{"compound": "gas-phase reaction AlEt3(thf) → AlEt3 + THF", "system": "thf: tetrahydrofuran", "method": "a collision-limit estimate on CCSD(T)//PBE0-D3(BJ)", "remark": "not checked against measurements", "log10 of an upper bound on the high-pressure rate constant in s⁻¹ (200 °C)": 7.8, "log10 of an upper bound on the high-pressure rate constant in s⁻¹ (300 °C)": 9.7, "log10 of an upper bound on the high-pressure rate constant in s⁻¹ (400 °C)": 11.1}